DFT results

| Crystal | Space group | Method | Near-Fermi-level density of states (DOS, window half-width ≈ 0.2 eV) [states/eV per atom] |
|---|---|---|---|
| rhombohedral Nb2NiV3 | R-3m | r2SCAN+rVV10 | 1.135 |